At the DFT (r2SCAN) level, Y₁₀NiAl₃ (space group P6₃/mmc) shows a nearest neighbours (Y–Ni) of 2.75 Å and a nearest neighbours (Y–Al) of 3.07 Å. At the DFT (r2SCAN) level, AuTi₄N₂S (space group P-6m2) shows a nearest neighbours (Ti–N) of 2.08 Å, a nearest neighbours (Ti–S) of 2.47 Å and a nearest neighbours (Au–Ti) of 2.83 Å. At the DFT (r2SCAN) level, Zr₃Pd₇Si₄ (space group C2/m) shows a nearest neighbours (Pd–Si) of 2.39 Å and a nearest neighbours (Zr–Si) of 2.87 Å. According to DFT (r2SCAN), CaZr2Zn6 (space group P6/mmm) has a nearest neighbours (Zn–Zn) of 2.44 Å, a nearest neighbours (Zr–Zn) of 2.98 Å and a nearest neighbours (Ca–Zn) of 3.04 Å. According to DFT (r2SCAN), Pd₄Au₅ (space group Immm) has a nearest neighbours (Pd–Au) of 2.79 Å and a nearest neighbours (Au–Au) of 2.84 Å. According to r²SCAN+U, Cs3PuF7 (space group Cm) has a nearest neighbours (Pu–F) of 2.21 Å and a nearest neighbours (Cs–F) of 2.82 Å. According to r²SCAN+rVV10, Tl2Cr3Te6 (space group C2/m) has a nearest neighbours (Cr–Te) of 2.73 Å and a nearest neighbours (Tl–Te) of 3.33 Å. At the r²SCAN+rVV10 level, PrPm₂In₃Te₆ (space group C2/m) shows a nearest neighbours (Pm–Te) of 3.16 Å, a nearest neighbours (Pr–Te) of 3.19 Å and a nearest neighbours (In–Te) of 3.36 Å. According to r²SCAN+U, TlPbCeBr₆ (space group P-31c) has a nearest neighbours (Ce–Br) of 2.93 Å, a nearest neighbours (Pb–Br) of 3.03 Å and a nearest neighbours (Tl–Br) of 3.34 Å. According to DFT (r2SCAN), La₄Co₂Pd (space group I-42d) has a nearest neighbours (La–Co) of 2.57 Å and a nearest neighbours (La–Pd) of 2.94 Å. According to DFT (r2SCAN), AgIn₂F₇ (space group R-3m) has a nearest neighbours (In–F) of 2.05 Å and a nearest neighbours (Ag–F) of 2.50 Å. According to DFT (r2SCAN), HfTi₂Au₆ (space group C2/m) has a nearest neighbours (Au–Au) of 2.82 Å, a nearest neighbours (Hf–Au) of 2.83 Å and a nearest neighbours (Ti–Au) of 2.84 Å. At the r²SCAN+U level, CaMgVF₆ (space group P-31c) shows a nearest neighbours (Mg–F) of 1.99 Å, a nearest neighbours (V–F) of 2.08 Å and a nearest neighbours (Ca–F) of 2.28 Å. According to DFT (r2SCAN), Ca₂ScAu₄Ga₃ (space group P-4m2) has a nearest neighbours (Au–Ga) of 2.49 Å, a nearest neighbours (Sc–Au) of 2.73 Å and a nearest neighbours (Ca–Ga) of 3.28 Å. At the DFT (r2SCAN) level, Cs₅Cd₂Tl₁₁ (space group Amm2) shows a nearest neighbours (Cd–Cd) of 2.86 Å, a nearest neighbours (Tl–Tl) of 3.12 Å, a nearest neighbours (Cd–Tl) of 3.23 Å and a nearest neighbours (Cs–Tl) of 3.86 Å. According to r²SCAN+rVV10, TlGeSbO₄ (space group P2₁/m) has a nearest neighbours (Ge–O) of 1.70 Å, a nearest neighbours (Sb–O) of 1.98 Å and a nearest neighbours (Tl–O) of 2.57 Å. According to DFT (r2SCAN), MgRh₂Al₂ (space group P4/mbm) has a nearest neighbours (Rh–Al) of 2.53 Å and a nearest neighbours (Mg–Rh) of 2.71 Å. According to DFT (r2SCAN), CaCo₃Si₂ (space group Imma) has a nearest neighbours (Co–Si) of 2.26 Å and a nearest neighbours (Ca–Co) of 2.95 Å. According to r²SCAN+rVV10, Cs(NH₃)₂NH₂ (space group C222₁) has a nearest neighbours (N–H) of 1.02 Å and a nearest neighbours (Cs–N) of 3.05 Å. According to r²SCAN+rVV10, Tl₃NpTi₂Te₆ (space group C2/m) has a nearest neighbours (Ti–Te) of 2.86 Å, a nearest neighbours (Np–Te) of 3.08 Å and a nearest neighbours (Tl–Te) of 3.29 Å. At the DFT (r2SCAN) level, Nb₄MnSi (space group P4/mcc) shows a nearest neighbours (Mn–Mn) of 2.55 Å, a nearest neighbours (Si–Si) of 2.55 Å and a nearest neighbours (Nb–Mn) of 2.65 Å. At the r²SCAN+rVV10 level, SrGeSe₃ (space group P2₁/c) shows a nearest neighbours (Ge–Se) of 2.34 Å and a nearest neighbours (Sr–Se) of 3.18 Å. According to r²SCAN+rVV10, C10H10Cl2N6O2Zn (space group P21/m) has a nearest neighbours (N–H) of 1.01 Å, a nearest neighbours (C–H) of 1.08 Å, a nearest neighbours (C–O) of 1.24 Å, a nearest neighbours (C–N) of 1.33 Å, a nearest neighbours (Zn–N) of 2.06 Å and a nearest neighbours (Zn–Cl) of 2.20 Å. According to r²SCAN+U, marsturite (NaCaMn₃Si₅O₁₄(OH)) has a nearest neighbours (H–O) of 1.04 Å, a nearest neighbours (Si–O) of 1.59 Å, a nearest neighbours (Mn–O) of 2.08 Å, a nearest neighbours (Na–O) of 2.22 Å and a nearest neighbours (Ca–O) of 2.31 Å.